compound, space group, case, method, remark, lattice thermal conductivity at 300 K (perpendicular to c) [W/(m K)], lattice thermal conductivity at 300 K (along c) [W/(m K)]
4H-SiC, P63mc, "substitutional Pd impurity at the Si site, 4H structure, defect on Si_h with net charge -1 and 3 unpaired electrons, carrier scattering not included, 1e20 defects per cm³", HSE06 (partly with r2SCAN force constants) + T-matrix and Boltzmann transport, "the same calculation in r2SCAN missed its lab check on dopants that give free carriers; the defect's scattering is probably a little low; leaves out scattering by the defect's spin or reorientation; from a small supercell, whose images affect the defect strongly", 177, 155